Compound & Space group & System & Theory & Remark & Result \\
\hline
ZnTe & F-43m & interstitial Ta, with the pure elements as reservoirs & rev-vdW-DF2 with HSE06 band edges & a lower state may be missing; not checked against measurements & ΔHf (EF = E_VBM + Eg/2) 4.33 eV; favoured charge state with the Fermi energy at the middle of the band gap 1 e \\
hydrogen-terminated Ge(001)-2×1 surface, in-plane strain +1.5% (positive = tensile) & - & reaction H* + H* → H2(g) (recombinative desorption) at the two atoms of one dimer (Ge-H and Ge-H), 2.64 nm² slab cell & rev-vdW-DF2//r²SCAN+rVV10 & r2SCAN+rVV10 missed its lab check on barriers & forward activation energy 1.78 eV; Ea,rev (from adsorbed products) 0.86 eV \\
neutral Co atom interacting with a neutral Lu atom in vacuum & - & lowest state found, head-on (180° c.m. scattering), c.m. energies & scalar-relativistic LDA & not checked against measurements & minimum interatomic separation R_min in a collision at 1 eV 1.524 Å; minimum interatomic separation R_min in a collision at 3 eV 1.480 Å; minimum interatomic separation R_min in a collision at 10 eV 1.379 Å; minimum interatomic separation R_min in a collision at 30 eV 1.232 Å; minimum interatomic separation R_min in a collision at 100 eV 1.028 Å; minimum interatomic separation R_min in a collision at 300 eV 0.832 Å \\
bare m-ZrO2(-111) surface & - & etch step *OH + *OH → *O + H2O(g) (H2O forming from OH and a neighbouring OH; once the site has reacted with 2 HBr), lateral cell area of 1.33 nm² & r²SCAN+rVV10 & not checked against measurements; a higher saddle may lie on the way; the initial surface may have a lower form; the saddle covers only a later part of the step & barrier height 1.19 eV \\
clean (0001) surface of ruthenium & - & Cl atom (bonded to 3 Ru of the surface) of the adsorbed product of the step BCl3 → BCl2* + Cl*, adsorbate coverage of 0.99 per nm² & PBEsol ΔSCF on r²SCAN+rVV10 geometries & its lab check passed, but had no case like this; the product may have lower forms & Fermi-referenced Cl 2p3/2 XPS binding energy calibrated to a single measured peak 199.11 eV \\
BCl3···SiH3 pre-reaction complex for gas-phase abstraction leading to BCl2 + SiH3Cl & - & calculated as a doublet & PW6B95-D3(BJ)//ωB97X-D3(BJ) & not checked against measurements & ΔH(298 K) relative to separated reactants -33.4 kJ mol⁻¹ \\
neutral As atom interacting with a neutral Ru atom in vacuum & - & lowest-energy electronic state found & scalar-relativistic r²SCAN & - & energy gap between the two lowest electronic configurations found at 0.3 Å 0.35 eV; energy gap between the two lowest electronic configurations found at 0.5 Å 0.88 eV; energy gap between the two lowest electronic configurations found at 0.6 Å 0.63 eV; energy gap between the two lowest electronic configurations found at 0.7 Å 0.58 eV; energy gap between the two lowest electronic configurations found at 0.8 Å 0.05 eV; energy gap between the two lowest electronic configurations found at 0.9 Å 0.45 eV \\
Y2Al & Pnma & r2SCAN structure, axes b < a < c & HSE06 + Boltzmann transport with a constant mean free path & the same calculation in r2SCAN missed its lab check & ordinary low-field Hall coefficient RH for B ∥ a at 295 K (negative for electrons) 0.735 ×10⁻¹⁰ m³/C; normal Hall coefficient at 295 K (low field along b, negative for n-type conduction) 4.86 ×10⁻¹⁰ m³/C; low-field ordinary RH (295 K, H ∥ c) -9.14 ×10⁻¹⁰ m³/C; direction-averaged ordinary low-field Hall coefficient RH at 295 K (negative for electrons) -1.18 ×10⁻¹⁰ m³/C \\
monoclinic HfZrO4 & Pc, #7 & (V_O + V_Zr) complex, polar orthorhombic phase, Hf and Zr in alternate (001) planes, charge -3, spin 1/2, on the O site with 1 Hf and 2 Zr at a mean 2.11 Å, about C1 symmetry, nucleus: Hf with 7 O at 2.03 to 2.28 Å, 3.5 Å from the atom with the most spin & r²SCAN on HSE06 geometries & the isotropic part lacks core polarization & isotropic component of the ¹⁷⁷Hf hyperfine tensor 25.1 MHz; dipolar ¹⁷⁷Hf hyperfine coupling constant T (A∥ = a_iso + 2T) 0.71 MHz \\
TaN & P-6m2 & Al migration by the vacancy mechanism, on N's site, paired with a vacancy of N & HSE06 on r²SCAN geometries & not checked against measurements; an upper bound; a hybrid on so coarse a k-mesh is unreliable in a metal; activation energies built on it missed their lab check & migration barrier within the (001) plane 4.38 eV \\
TS2 (SiH2(OH)-Ge(GeH3)3 + HF, Si–Ge cleavage, SiGe cluster model, aq.) & - & 3 further explicit waters, etchant at 1 mol/L, associative path; at this point: Si-Ge breaks & ωB97M-V/SMD//B3LYP-D4 & - & Wiberg bond index (WBI) for the Si-Ge bond to the departing group 0.28; IAO partial charge of the central Si 1.36 e; charge of the departing Ge atom in the intrinsic atomic orbital basis -0.38 e \\
the gas-phase dissociative electron attachment e⁻ + WCl5(PMe3) → WCl4(PMe3) + Cl⁻ & - & - & B2GP-PLYP-D3(BJ)//ωB97X-D3(BJ) & not checked against measurements & thermochemical threshold at 0 K -0.71 eV \\
bare Cu(111) & - & O atom (bonded to 2 O) of intact adsorbed O3, coverage 1.14 per nm² & RPBE ΔSCF on r²SCAN+rVV10 geometries & not checked against measurements; at best metastable, as a reacted form is lower & core-level O 1s binding-energy shift (relative to O bonded to 2 O in gaseous O3, after adding the adsorbate-free surface's work function) -10.20 eV \\
w-AlN:B with B at 8.33% of cation sites & - & ε = -2% (biaxial), (0001) film, Al44B4N48 SQS supercell, collective wurtzite-to-wurtzite inversion via the layered-hexagonal geometry & HSE06 on r²SCAN+rVV10 geometries & not checked against measurements & barrier height for polarization switching 520.3 meV per formula unit \\
Si28B6P4O75 model of BPSG with three B and two P for every 14 Si & - & one Xe atom, at the bottleneck of one simulation cell, within a ring of 5 Si, 2 B and 7 O, centered 2.01 Å from the nearest atom of the unperturbed glass, shortest contact Xe···O 2.71 Å & transition-state theory on r²SCAN+rVV10 & not checked against measurements; the glass is a bond-switching model; bonds of the glass change; counted from a lower form of the glass; uncertain by an order of magnitude or more; a real film may be far more permeable & log10 of that cell's dilute-gas permeability in mol/(m s Pa) at 25 °C -73.1; log10 of that cell's dilute-gas permeability in mol/(m s Pa) at 200 °C -51.4; log10 of that cell's dilute-gas permeability in mol/(m s Pa) at 400 °C -40.4; log10 of that cell's dilute-gas permeability in mol/(m s Pa) at 900 °C -29.3 \\
loss of neutral PF3 on electron ionization of gas-phase Pt(PF3) to leave Pt⁺ and 2 free electrons & - & - & CCSD(T)//ωB97X-D3(BJ) & not checked against measurements; includes a large, rough spin-orbit shift & thermochemical threshold at 0 K 11.88 eV \\
V_C near the interface of 4H-SiC with SiO2 on both polar c-plane faces & - & SiC side of interface 1 between Si-face 4H-SiC(0001) and SiO2, depth 1.3 Å, site with bonds to 4 Si & TASK & one site in one model; includes a wider rearrangement of the stack; the same calculation in HSE06 missed its lab check & effective U for charge state -1 0.06 eV \\
Hf(NEt2)4 adsorbed on Mo(110), with half a layer of O in threefold hollows (2×1) & - & adsorbed without dissociation, 0.55/nm² & r²SCAN+rVV10 & at best metastable, as a reacted form is lower in r2SCAN+rVV10 & Bader charge on the adsorbate (net, positive for electron loss) 0.41 e; adsorbate-induced work function change -1.17 eV \\
reaction RhCp(CO)2(g) + AlI3(g) + 1/2 H2(g) → RhAl(s) + CpH(g) + 2 CO(g) + 3/2 I2(g) & - & - & rev-vdW-DF2 & this method missed its lab check, putting depositions too far uphill & ΔEel for the reaction 1.95 eV; Gibbs free energy of reaction at 200 °C and 1 bar partial pressure of each gas 0.67 eV; Gibbs free energy of reaction at 300 °C and 1 bar partial pressure of each gas 0.42 eV; Gibbs free energy of reaction at 400 °C and 1 bar partial pressure of each gas 0.17 eV \\
HCl-modified α-Al2O3(0001) (7.3 molecules/nm² adsorbed on the bare surface) & - & removal of one surface atom as AlCl3(g), lateral cell area of 1.37 nm² & RPBE//r²SCAN+rVV10 & not checked against measurements; a rebuilt layer, which a real surface needn't reach; an upper bound & removal energy of the most easily removed site found, with surface species providing any ligands 0.22 eV \\
amorphous InZnO_x (In/Zn = 1/3) & - & Zn atom (bonded to 4 O; 2.58 Å from the defect) at interstitial H (charge -1; as H on metal; nearest metals Zn at 1.7 Å, Zn at 1.8 Å, Zn at 2.5 Å, Zn at 2.6 Å and Zn at 3.0 Å) & r2SCAN & not checked against measurements; a learned potential made the glass; usually not the lowest form at this charge; includes a lasting rearrangement of the glass; without the cell's charged background, about 0.2 eV higher per unit of positive charge; with the core hole its sign may differ & Zn 1s binding energy shift without final-state effects, relative to the Zn average in the defect-free film 0.03 eV; initial-state zinc 1s core-electron binding energy minus that of the same atom without the defect 0.15 eV \\
a regular O atom near the interface of amorphous HfO2 on amorphous InGaZn4O7 & - & 1.8 Å into the amorphous HfO2 from interface 1, total charge +1, reaction: O-H → H on another O, sought towards the channel's middle & r2SCAN & one path at one site in one model; only H's modes are counted, with one too many at the saddle; not checked against measurements & ZPE(TS) − ZPE(initial state), H isotope -0.036 eV; ZPE correction to Ea,fwd with D in place of H -0.026 eV; change in reverse barrier height due to zero-point energy, H case -0.029 eV; zero-point contribution to the barrier of the back reaction with deuterium -0.021 eV; ZPE correction to the reaction energy (H) -0.007 eV; zero-point vibrational energy (ZPVE) correction to the energy of reaction, deuterium case -0.005 eV \\
a-Si3N4 surface bearing 4.3 NH2 groups and 4.3 NH groups per nm² & - & reaction RuO4 → RuO4* (in which the surface's Si-N bond parts), lateral cell area: 1.16 nm² & rev-vdW-DF2//r²SCAN+rVV10 & r2SCAN+rVV10 missed its lab check on barriers; an unconfirmed saddle; its edge-sharing tetrahedra may be unusually reactive; one patch of a glass that a learned potential made; the slab has a lower form & apparent barrier (transition state vs. separated reactants) 0.33 eV \\
Si0.5Ge0.5(100)-(2×1), with one H on each dimer atom & - & reaction Si-H* + AsH3 → Si-AsH2* + H2, 1.22 nm² cell & ωB97M-V//r²SCAN+rVV10 & not checked against measurements; one random arrangement of the alloy & reaction energy to the adsorbed products, relative to the separated reactants -0.40 eV; reaction energy from the separated reactants to the separated products -0.36 eV; energy of desorption of the volatile product 0.04 eV \\